Calculated properties

Within r²SCAN, ZrFeCo [Imma, orthorhombic] is found to have a ΔE_f of -0.21 eV per atom.

MnFe3Al4 [Im-3m, cubic] (nonmagnetic calculation) was studied in r²SCAN, where its ΔE_f equals 0.00 eV per atom.

Within r2SCAN+rVV10, ZnHfN2 [P3m1, trigonal] is found to have a ΔE_f of -1.24 eV per atom.

Within r2SCAN+rVV10, CaPdAs [I41md] is found to have a ΔE_f of -1.05 eV per atom.

Within r²SCAN, La5Th3Ti4N14 [P4mm, tetragonal] is found to have a ΔE_f of -1.78 eV per atom.

Within r²SCAN, BiZn8Co15S32 [R-3m] is found to have a ΔE_f of -0.60 eV per atom.

Mn2Rh3Bi [P4/nmm] was studied in r²SCAN, where its ΔE_f equals -0.31 eV per atom.

AlGe2As [Pmn21, orthorhombic] was studied in r2SCAN+rVV10, where its ΔE_f equals -0.23 eV per atom.